At the LAK on r2SCAN geometries level, GaP (F-43m) with C on 3.12% of the P sites (7.7×10²⁰ cm⁻³) (periodic array of neutral dopants, at the undoped r2SCAN lattice, no spin-orbit coupling) (remark: not checked against measurements) shows a dopant-induced VB edge shift (host-core reference) of 0.052 eV, a VBM spectral weight of 99 %, a carbon character of the valence band edge of 2.4 %, a ΔEC on doping (host-core aligned) of 0.053 eV, a band-unfolding weight of the CBM state of 98 % and a CBM weight on C of 0.4 %.

According to LAK on r2SCAN+rVV10 geometries, 2H-MoS2 (P63/mmc) with Sb on 2.08% of the S sites (7.7×10²⁰ cm⁻³) (bulk layered crystal, periodic array of neutral dopants, at the undoped r2SCAN+rVV10 lattice, no spin-orbit coupling) (remark: not checked against measurements) has a dopant-induced VB edge shift (host-core reference) of 0.089 eV, a VBM spectral weight of 95 %, an antimony character of the valence band edge of 3.0 %, a ΔEC on doping (host-core aligned) of 0.005 eV, a band-unfolding weight of the CBM state of 96 % and a CBM weight on Sb of 0.6 %.

According to HSE06 on r2SCAN geometries, Mn-doped 3C-SiC (F-43m) with 3.12% of the Si sites substituted (1.5×10²¹ cm⁻³) (periodic array of neutral dopants, at the undoped r2SCAN lattice, no spin-orbit coupling) (remark: not checked against measurements) has a dopant-induced VB edge shift (host-core reference) of -0.149 eV, a VBM spectral weight of 81 %, a manganese character of the valence band edge of 2.5 % and a VBM spin splitting (minority − majority) of 0.077 eV.

According to r2SCAN on r2SCAN+rVV10 geometries, 2H-MoSe2 (P63/mmc) with a substitutional Sb_Se density of 6.7×10²⁰ cm⁻³ (2.08% of the Se sublattice) (bulk layered crystal, periodic array of neutral dopants, at the undoped r2SCAN+rVV10 lattice, no spin-orbit coupling) (remark: not checked against measurements) has a dopant-induced VB edge shift (host-core reference) of 0.064 eV, a VBM spectral weight of 96 %, an antimony character of the valence band edge of 3.2 %, a ΔEC on doping (host-core aligned) of 0.019 eV, a band-unfolding weight of the CBM state of 98 % and a CBM weight on Sb of 0.4 %.

According to LAK on r2SCAN geometries, MgZnO2 (Pmc21) with Al on 12.5% of the Mg sites (2.6×10²¹ cm⁻³) (ordered alloy, periodic array of neutral dopants, at the undoped r2SCAN lattice, no spin-orbit coupling) (remark: not checked against measurements) has a dopant-induced VB edge shift (host-core reference) of -0.114 eV, a VBM spectral weight of 93 %, an aluminum character of the valence band edge of 0.2 %, a ΔEC on doping (host-core aligned) of -0.167 eV, a band-unfolding weight of the CBM state of 98 % and a CBM weight on Al of 2.4 %.

According to LAK on r2SCAN geometries, AlAs (F-43m) at a substitutional Si doping level of 6.8×10²⁰ cm⁻³ (Al-site dopant fraction x = 3.12%) (periodic array of neutral dopants, at the undoped r2SCAN lattice, no spin-orbit coupling) (remark: not checked against measurements) has a dopant-induced VB edge shift (host-core reference) of -0.032 eV, a VBM spectral weight of 99 %, a silicon character of the valence band edge of 0.4 %, a ΔEC on doping (host-core aligned) of -0.059 eV, a band-unfolding weight of the CBM state of 97 % and a CBM weight on Si of 5.2 %.

According to LAK on r2SCAN geometries, S-doped Si (Fd-3m, 7.7×10²⁰ cm⁻³, 1.56 at.% substitutional S) (periodic array of neutral dopants, at the undoped r2SCAN lattice, no spin-orbit coupling) (remark: not checked against measurements; its carriers are neither clearly free nor bound) has a dopant-induced VB edge shift (host-core reference) of -0.094 eV, a VBM spectral weight of 96 % and a sulfur character of the valence band edge of 1.5 %.

According to r²SCAN, GaN (P63mc) at a doping level of 2.7×10²¹ cm⁻³ (6.25% substitution of Ga by In) (periodic array of neutral dopants, at the undoped r2SCAN lattice, no spin-orbit coupling) (remark: not checked against measurements) has a dopant-induced VB edge shift (host-core reference) of 0.071 eV, a VBM spectral weight of 90 %, an indium character of the valence band edge of 4.5 %, a ΔEC on doping (host-core aligned) of -0.067 eV, a band-unfolding weight of the CBM state of 99 % and a CBM weight on In of 5.1 %.

According to r²SCAN, GaSb (F-43m) at a substitutional Mg doping level of 5.5×10²⁰ cm⁻³ (Ga-site dopant fraction x = 3.12%) (periodic array of neutral dopants, at the undoped r2SCAN+rVV10 lattice, no spin-orbit coupling) (remark: not checked against measurements) has a dopant-induced VB edge shift (host-core reference) of 0.052 eV, a VBM spectral weight of 98 %, a magnesium character of the valence band edge of 0.3 %, a ΔEC on doping (host-core aligned) of 0.076 eV, a band-unfolding weight of the CBM state of 93 % and a CBM weight on Mg of 0.1 %.

According to TASK on r2SCAN geometries, BAs (F-43m) with 3.12% of the B atoms replaced by Zn (1.1×10²¹ cm⁻³) (periodic dopants in charge state q = 0, undoped lattice parameters from r2SCAN, w/o SOC) (remark: not checked against measurements) has a dopant-induced VB edge shift (host-core reference) of 0.245 eV, a VBM spectral weight of 87 %, a zinc character of the valence band edge of 5.0 %, a ΔEC on doping (host-core aligned) of 0.078 eV, a band-unfolding weight of the CBM state of 96 % and a CBM weight on Zn of 1.3 %.

At the HSE06 on r2SCAN geometries level, 3C-SiC (F-43m) with Cd on 3.12% of the C sites (1.5×10²¹ cm⁻³) (periodic array of neutral dopants, at the undoped r2SCAN lattice, no spin-orbit coupling) (remark: not checked against measurements) shows a dopant-induced VB edge shift (host-core reference) of -0.263 eV, a VBM spectral weight of 83 %, a cadmium character of the valence band edge of 1.0 %, a VBM spin splitting (minority − majority) of 0.043 eV, a ΔEC on doping (host-core aligned) of 0.100 eV and a band-unfolding weight of the CBM state of 90 %.

According to HSE06 on r2SCAN geometries, Cl-doped Zn2SnO4 (P4122), 6.25% Cl_O, 3.1×10²¹ cm⁻³ (periodic array of neutral dopants, site beside 3 Zn and 1 Sn, at the undoped r2SCAN lattice, no spin-orbit coupling) (remark: not checked against measurements) has a dopant-induced VB edge shift (host-core reference) of -0.085 eV, a VBM spectral weight of 86 %, a chlorine character of the valence band edge of 2.4 %, a ΔEC on doping (host-core aligned) of -0.300 eV, a band-unfolding weight of the CBM state of 95 % and a CBM weight on Cl of 2.7 %.

At the r²SCAN level, cubic SrTiO3 (Pm-3m) with Sb at 6.25% of the Ti positions and a dopant density of 1.0 × 10²¹ /cm³ (periodic array of neutral dopants, at the undoped r2SCAN lattice, no spin-orbit coupling) (remark: not checked against measurements; forms that distort the whole host were lower) shows a dopant-induced VB edge shift (host-core reference) of -0.075 eV, a VBM spectral weight of 100 %, an antimony character of the valence band edge of 0.0 %, a ΔEC on doping (host-core aligned) of 0.111 eV, a band-unfolding weight of the CBM state of 90 % and a CBM weight on Sb of 0.1 %.

According to HSE06 on r2SCAN geometries, InGaZnO4 (R3m) with Pb on 25% of the Zn sites (3.1×10²¹ cm⁻³) (crystal with Ga and Zn in separate layers, periodic array of neutral dopants, at the undoped r2SCAN lattice, site symmetry m, no spin-orbit coupling) (remark: not checked against measurements; the host is distorted throughout the cell) has a dopant-induced VB edge shift (host-core reference) of -0.262 eV, a VBM spectral weight of 68 % and a lead character of the valence band edge of 0.8 %.

At the TASK on r2SCAN geometries level, MgZnO2:Sb (space group Pmc2₁) with Sb substituting 12.5% of Mg, [Sb_Mg] = 2.6×10²¹ cm⁻³ (ordered alloy, periodic array of neutral dopants, at the undoped r2SCAN lattice, site symmetry m, no spin-orbit coupling) (remark: not checked against measurements; the host is distorted throughout the cell; another form is close in energy, and other methods may prefer it) shows a dopant-induced VB edge shift (host-core reference) of -0.037 eV, a VBM spectral weight of 78 %, an antimony character of the valence band edge of 0.2 % and a VBM spin splitting (minority − majority) of 0.035 eV.

According to r²SCAN, F-43m GaP with [Mg_Ga] = 1.5×10²¹ cm⁻³ (6.25% of Ga sites) (periodic array of neutral dopants, at the undoped r2SCAN lattice, no spin-orbit coupling) (remark: not checked against measurements) has a dopant-induced VB edge shift (host-core reference) of 0.098 eV, a VBM spectral weight of 96 %, a magnesium character of the valence band edge of 0.8 %, a ΔEC on doping (host-core aligned) of 0.110 eV, a band-unfolding weight of the CBM state of 96 % and a CBM weight on Mg of 0.7 %.

According to TASK on r2SCAN geometries, InP (F-43m) at a substitutional Sb doping level of 6.1×10²⁰ cm⁻³ (P-site dopant fraction x = 3.12%) (periodic array of neutral dopants, at the undoped r2SCAN+rVV10 lattice, no spin-orbit coupling) (remark: not checked against measurements) has a dopant-induced VB edge shift (host-core reference) of 0.075 eV, a VBM spectral weight of 95 %, an antimony character of the valence band edge of 8.2 %, a ΔEC on doping (host-core aligned) of 0.022 eV, a band-unfolding weight of the CBM state of 96 % and a CBM weight on Sb of 0.7 %.

At the TASK on r2SCAN geometries level, GaN (P63mc) with P on 1.39% of the N sites (6.1×10²⁰ cm⁻³) (periodic array of neutral dopants, at the undoped r2SCAN lattice, no spin-orbit coupling) (remark: not checked against measurements) shows a dopant-induced VB edge shift (host-core reference) of 0.051 eV, a VBM spectral weight of 95 %, a phosphorus character of the valence band edge of 8.7 %, a ΔEC on doping (host-core aligned) of 0.045 eV, a band-unfolding weight of the CBM state of 98 % and a CBM weight on P of 0.5 %.

According to HSE06 on r2SCAN geometries, GaN (P63mc) with Sc on 6.25% of the Ga sites (2.7×10²¹ cm⁻³) (periodic array of neutral dopants, at the undoped r2SCAN lattice, no spin-orbit coupling) (remark: not checked against measurements) has a dopant-induced VB edge shift (host-core reference) of -0.099 eV, a VBM spectral weight of 91 %, a scandium character of the valence band edge of 1.0 %, a ΔEC on doping (host-core aligned) of 0.099 eV, a band-unfolding weight of the CBM state of 96 % and a CBM weight on Sc of 0.7 %.

According to LAK on r2SCAN geometries, AlAs (F-43m) with Cd on 6.25% of the Al sites (1.4×10²¹ cm⁻³) (periodic array of neutral dopants, at the undoped r2SCAN lattice, no spin-orbit coupling) (remark: not checked against measurements) has a dopant-induced VB edge shift (host-core reference) of 0.231 eV, a VBM spectral weight of 80 %, a cadmium character of the valence band edge of 7.2 %, a ΔEC on doping (host-core aligned) of 0.101 eV, a band-unfolding weight of the CBM state of 97 % and a CBM weight on Cd of 3.0 %.

At the TASK on r2SCAN geometries level, CdTe (F-43m) at a substitutional N doping level of 9.0×10²⁰ cm⁻³ (Te-site dopant fraction x = 6.25%) (periodic array of neutral dopants, at the undoped r2SCAN+rVV10 lattice, no spin-orbit coupling) (remark: not checked against measurements) shows a dopant-induced VB edge shift (host-core reference) of 0.000 eV, a VBM spectral weight of 91 %, a nitrogen character of the valence band edge of 4.6 %, a ΔEC on doping (host-core aligned) of -0.400 eV, a band-unfolding weight of the CBM state of 84 % and a CBM weight on N of 4.7 %.

According to TASK on r2SCAN geometries, Be-doped 3C-SiC (F-43m) with 6.25% of the Si sites substituted (3.0×10²¹ cm⁻³) (periodic array of neutral dopants, at the undoped r2SCAN lattice, site symmetry -43m, no spin-orbit coupling) (remark: not checked against measurements; another form is close in energy, and other methods may prefer it) has a dopant-induced VB edge shift (host-core reference) of 0.347 eV, a VBM spectral weight of 83 %, a beryllium character of the valence band edge of 4.0 %, a VBM spin splitting (minority − majority) of 0.093 eV, a ΔEC on doping (host-core aligned) of 0.323 eV and a band-unfolding weight of the CBM state of 99 %.

At the HSE06 on r2SCAN geometries level, GaAlAs2:Zn (P-4m2, [Zn] = 6.8×10²⁰ cm⁻³, 6.25% of Ga sites) (ordered alloy, periodic array of neutral dopants, at the undoped r2SCAN lattice, no spin-orbit coupling) (remark: not checked against measurements) shows a dopant-induced VB edge shift (host-core reference) of 0.108 eV, a VBM spectral weight of 98 %, a zinc character of the valence band edge of 1.8 %, a ΔEC on doping (host-core aligned) of 0.080 eV, a band-unfolding weight of the CBM state of 94 % and a CBM weight on Zn of 0.7 %.

According to r²SCAN, P-doped β-Ga2O3 (C2/m, 4.17% of Ga sites substituted, 1.6×10²¹ cm⁻³) (periodic array of neutral dopants, site beside 4 O, at the undoped r2SCAN lattice, site symmetry m, no spin-orbit coupling) (remark: not checked against measurements; another form is close in energy, and other methods may prefer it) has a dopant-induced VB edge shift (host-core reference) of 0.001 eV, a VBM spectral weight of 81 % and a phosphorus character of the valence band edge of 0.1 %.